Computed values

Measurements on Cr3B2 (phase not stated) find a density of 6.1 g/cm³. When Cr3B2 [P4/mbm] is calculated with DFT (PBEsol), the a-axis length is 5.523 Å, the c-axis length is 2.850 Å, the mass density is 6.783 g cm⁻³, the average nearest-neighbour interatomic distance is 2.035 Å and the smallest interatomic separation is 1.813 Å.
We ran r2SCAN meta-GGA on Ti3RhCo8 [P2/m] (remark: doubtful: two programs disagree under PBEsol) and found that its a-axis length is 5.162 Å, its c-axis length is 8.068 Å and its average nearest-neighbour interatomic distance is 2.523 Å.
When NiB (Cmcm) is measured, a = 2.93 Å (oC8, on the paper's own axes) and the density is 7.195 g/cm³ (X-ray). We ran r2SCAN meta-GGA on NiB [Cmcm] and found that its a-axis length is 2.918 Å, its cell length b is 7.311 Å, its c-axis length is 2.963 Å, its mass density is 7.305 g cm⁻³, its average nearest-neighbour interatomic distance is 1.935 Å and its mean bond length at the Ni site for 7-fold coordination is 2.143 Å.
When SrSnS2 [P21/m] is calculated with DFT (PBEsol), the a-axis length is 4.202 Å, the cell length b is 4.143 Å, the c-axis length is 11.77 Å, the mass density is 4.385 g cm⁻³, the average nearest-neighbour interatomic distance is 2.831 Å and the angle β between the conventional lattice vectors a and c is 90.63 degrees.
We ran r2SCAN meta-GGA on lead incorporated on the silicon sublattice (next to 6 Hf and 2 Si) in HfSi2 [C2/c] (1 in 20) and found that its a-axis length is 3.691 Å, its cell length b is 14.74 Å, its c-axis length is 3.674 Å, its avg. dopant–NN distance (8 neighbors) is 2.862 Å and its atomic volume change ΔΩ/Ω_0 is 2.933 %.
We ran r2SCAN meta-GGA on phosphorus incorporated on the bismuth sublattice in SrPd2Bi [R-3m] (1 in 8) and found that its a-axis length is 4.688 Å, its c-axis length is 15.46 Å, its avg. dopant–NN distance (6 neighbors) is 2.569 Å and its atomic volume change ΔΩ/Ω_0 is -2.130 %.
We ran r2SCAN meta-GGA on lanthanum incorporated on the tungsten sublattice in ZnWO4 [P2/c] (1 in 4) and found that its a-axis length is 4.855 Å, its cell length b is 5.633 Å, its c-axis length is 5.267 Å, its avg. dopant–NN distance (6 neighbors) is 2.407 Å and its atomic volume change ΔΩ/Ω_0 is 9.115 %.
We ran r2SCAN meta-GGA on Sc substituting for U (site 1 of 4) in U4B3C5 [Pmm2] (12.5% Sc) and found that its a-axis length is 3.243 Å, its cell length b is 3.604 Å, its c-axis length is 11.80 Å, its avg. dopant–NN distance (11 neighbors) is 2.599 Å and its atomic volume change ΔΩ/Ω_0 is -0.832 %.
When SiBi4Te7 [P-3m1] is calculated with r2SCAN+rVV10, the a-axis length is 4.334 Å and the c-axis length is 24.41 Å.
When ordered Hg0.2Zn0.8S0.4Te0.6 [Cm] is calculated with HSE06 hybrid DFT, the a-axis length is 13.98 Å, the cell length b is 4.193 Å, the c-axis length is 10.29 Å, the mass density is 5.782 g cm⁻³, the average nearest-neighbour interatomic distance is 2.475 Å and the angle β between the conventional lattice vectors a and c is 120.0 degrees.
Measurements on Nb3Sn (Pm-3n) find a = 5.289 Å (Cr3Si type, 75 at.% Nb). When A15 Nb3Sn [Pm-3n] is calculated with DFT (PBEsol), the a-axis length is 5.256 Å.
We ran HSE06 hybrid DFT on bromine incorporated on the iodine sublattice (2-fold site) in a sheet of ScOI (25% Br) and found that its a-axis length is 3.845 Å, its cell length b is 7.161 Å, its thickness t measured between outermost atomic centres is 6.200 Å, its avg. dopant–NN distance (2 neighbors) is 2.687 Å and its areal strain based on area per atom is -1.003 %.